wurtzite GaN (P63mc), B on Ga's site next to B on Ga's site, charge +1, spin 1/2, about C1 symmetry, nucleus: Ga with 4 N at 1.93 to 1.99 Å, 4.36 Å from the atom with the most spin
functional: r2SCAN on HSE06 geometries
remark: the isotropic part lacks core polarization; in a test radical the isotropic part was over 25% off the all-electron value
A_iso(⁶⁹Ga): 40.3 MHz
⁶⁹Ga anisotropic hyperfine parameter b (A∥ = a + 2b): 8.28 MHz

HfZrO4 (hafnium zirconate) (#7), gallium dopant on a hafnium site, polar orthorhombic phase, Hf and Zr in alternate (001) planes, charge -2, spin 1/2, about C1 symmetry, nucleus: Ga with 3 O at 1.96 to 2.12 Å, part of the defect and with the most spin
functional: PBEsol on HSE06 geometries
remark: this charge is never the stable one; the isotropic part lacks core polarization
A_iso(⁶⁹Ga): 6642 MHz
⁶⁹Ga anisotropic hyperfine parameter b (A∥ = a + 2b): 31.2 MHz

diamond cubic elemental silicon, substitutional gallium atom complexed with a substitutional zinc atom, charge 0, spin 1/2, about Cs symmetry, nucleus: Ga with 3 Si at 2.36 to 2.38 Å, part of the defect, 4.12 Å from the atom with the most spin
functional: DD-PBE0 on HSE06 geometries
remark: probably depends on the cell's size; the isotropic part lacks core polarization
A_iso(⁶⁹Ga): -13.8 MHz
⁶⁹Ga anisotropic hyperfine parameter b (A∥ = a + 2b): 6.64 MHz

low quartz (silicon(IV) oxide), carbon dopant on an oxygen site complexed with a gallium dopant on a silicon site, charge 0, spin 1/2, about C1 symmetry, nucleus: Ga with 2 O at 1.75 to 1.77 Å and 1 C at 1.89 Å, part of the defect, 1.89 Å from the atom with the most spin
functional: PBEsol on HSE06 geometries
remark: the isotropic part lacks core polarization
A_iso(⁶⁹Ga): -219 MHz
⁶⁹Ga anisotropic hyperfine parameter b (A∥ = a + 2b): 5.75 MHz

InGaZnO4 (indium gallium zinc oxide) (#10), fluorine dopant on an oxygen site complexed with a lithium dopant on a zinc site, Ga and Zn ordered in rows, charge +2, spin 1, on the O site with 3 In and 1 Zn at a mean 2.12 Å, about C1 symmetry, nucleus: Ga with 5 O at 1.87 to 2.11 Å, 1.91 Å from the atom with the most spin
functional: HSE
remark: the isotropic part lacks core polarization
A_iso(⁶⁹Ga): -40.8 MHz
⁶⁹Ga anisotropic hyperfine parameter b (A∥ = a + 2b): 0.52 MHz

zinc-blende GaP (F-43m), O on P's site, charge 0, spin 1/2, about C3v symmetry, nucleus: Ga with 4 P at 2.36 Å, 3.87 Å from the atom with the most spin, mean of 3 alike
functional: r2SCAN on HSE06 geometries
remark: the isotropic part lacks core polarization; in a test radical the isotropic part was over 25% off the all-electron value
A_iso(⁶⁹Ga): 112 MHz
⁶⁹Ga anisotropic hyperfine parameter b (A∥ = a + 2b): 5.38 MHz

beta-gallium sesquioxide (#12), magnesium dopant on a gallium site, charge 0, spin 1/2, on the Ga site with 6 O at a mean 2.00 Å, about C1 symmetry, nucleus: Ga with 6 O at 1.93 to 2.09 Å, 2.09 Å from the atom with the most spin
functional: HSE
remark: the isotropic part lacks core polarization
A_iso(⁶⁹Ga): -40.4 MHz
⁶⁹Ga anisotropic hyperfine parameter b (A∥ = a + 2b): 0.34 MHz

zinc-blende GaAs (F-43m), interstitial N, charge 0, spin 1/2, about C2v symmetry, nucleus: Ga with 4 As at 2.43 to 2.45 Å, 5.8 Å from the atom with the most spin, mean of 4 alike
functional: PBEsol on HSE06 geometries
remark: the isotropic part lacks core polarization
A_iso(⁶⁹Ga): 26.5 MHz
⁶⁹Ga anisotropic hyperfine parameter b (A∥ = a + 2b): 2.73 MHz